First-principles data

Ir4Sb3AsSe4 (R3) was studied in N12, where its atomic volume equals 19.0 Å³/atom.
Within r²SCAN+SOC, YAgCu (I4mm) is found to have a formation energy from the elements of -0.21 eV/atom.
HfSi4C5 (P3m1) was studied in PBEsol (remark: doubtful: the cell is unstable against strain in DFT), where its stiffness matrix element C11 equals 317.0 GPa, its stiffness matrix element C12 equals 193.2 GPa, its stiffness matrix element C13 equals 74.25 GPa, its stiffness matrix element C33 equals 478.0 GPa and its stiffness matrix element C44 equals -1234 GPa.
PtPd2Cu (P4/mmm) was studied in PBEsol, where its stiffness matrix element C13 equals 195.3 GPa, its stiffness matrix element C33 equals 273.4 GPa, its stiffness matrix element C44 equals 97.68 GPa, its unscreened plasma energy averaged over polarisation directions equals 6.765 eV, its basal-plane Drude plasma energy ħω_p equals 6.613 eV and its Drude ħω_p (c-axis component) equals 7.060 eV.
BaLiCuSi (R3m) was studied in MS-B86bl, where its atomic volume equals 22.5 Å³/atom.
Within PBEsol, ZrTaRu2 (Fm-3m) is found to have a lowest optical-branch frequency at the BZ center (negative for an imaginary mode) of 147.1 1/cm and a 300 K electron mean free path of 4.009 nm.
Within rev-vdW-DF2, Hf2GaSb3 (P-4m2) is found to have a calculated band gap E_g of 0.00 eV.
Within HSE06, NiWO4 (P2/c) (-1% biaxial strain in the (001) plane) (remark: not the ground state) is found to have a net magnetization of 0.33 μB/atom.
ordered Zn0.4Hg0.6S0.2Te0.8 (Cm) was studied in r2SCAN, where its largest normal-mode wavenumber at the simulation cell's Brillouin-zone center equals 289.3 1/cm.
FePdPt2 (P4/mmm) was studied in r2SCAN, where its electronic DOS in a window of about ±0.2 eV centered on the Fermi energy equals 0.651 states/eV per atom and its maximum local spin moment equals 3.570 Bohr magnetons.
ordered Sc0.5Al0.5N (Pmmn) was studied in WC (remark: doubtful: it includes the strain energy of another functional's geometry), where its formation energy from the elements equals -1.65 eV/atom.
SrLaSi2 (Cmcm) was studied in PBEsol, where its bulk modulus B equals 53 GPa.